First-principles data

We ran DFT (PBEsol) on Al<sub>3</sub>Co<sub>2</sub>Nb (P4/mmm) and found that its electronic density of states near the Fermi level (within about 0.2 eV) is 0.567 states/eV per atom, its polycrystalline shear modulus in the Voigt-Reuss-Hill approximation is 102.3 GPa, its modulus of elasticity (Hill average) is 257.2 GPa, its elastic stiffness constant C<sub>11</sub> is 300.5 GPa, its elastic stiffness constant C<sub>12</sub> is 110.7 GPa and its elastic stiffness constant C<sub>13</sub> is 130.2 GPa.
When RuRhNiIr (Cmm2) is calculated with HSE06 hybrid DFT, the electronic density of states near the Fermi level (within about 0.2 eV) is 0.866 states/eV per atom and the average electron speed at the Fermi level is 5.738 10⁵ m/s.